formula	space group	system	method	result
TaNb2N3	Cm, no. 8	-	revTPSS	density of states within about 0.2 eV of the Fermi level 0.080 states/eV per atom
La2InGa3Al4	Amm2, no. 38	-1.6% uniaxial strain along [001]	r2SCAN meta-GGA	density of states within about 0.2 eV of the Fermi level 0.491 states/eV per atom; energy relative to the unstrained cell 1.231 meV/atom; uniaxial stress, positive in tension -1.114 GPa